| compound | system | method | remark | result |
|---|---|---|---|---|
| mono-H-terminated Si(100)-(2×1) (one H bonded to each dimer atom) | etch step (*Si)2(*SiH)SiF + HF(g) + HF(g) → (*Si)(*SiH)SiF2 + *SiH + HF(g) (HF breaking the Si-Si back bond, with a second HF as the proton's relay), 1.18 nm² cell | transition-state theory on ωB97M-V//r²SCAN+rVV10 | r2SCAN+rVV10 missed its lab check on barriers | log10 k_ads→TS (s⁻¹) at 25 °C, adsorbed state as reactant -10.6; log10 k_ads→TS (s⁻¹) at 250 °C, adsorbed state as reactant -0.8; log10 k_ads→TS (s⁻¹) at 600 °C, adsorbed state as reactant 4.3 |
| amorphous SiO2 with 4.1 OH per nm² | reaction O-H* + AlMe2(OiPr) → O-AlMe(OiPr)* + CH4 (first ligand exchange), 1.45 nm² cell | transition-state theory on rev-vdW-DF2//r²SCAN+rVV10 | r2SCAN+rVV10 missed its lab check on barriers; one patch of a glass that a learned potential made; the reference surface relaxed to a lower form | log10 k_ads→TS (k in s⁻¹) at 100 °C 4.6; log10 k_ads→TS (k in s⁻¹) at 200 °C 6.2; log10 k_ads→TS (k in s⁻¹) at 300 °C 7.3; log10 k_ads→TS (k in s⁻¹) at 400 °C 8.0 |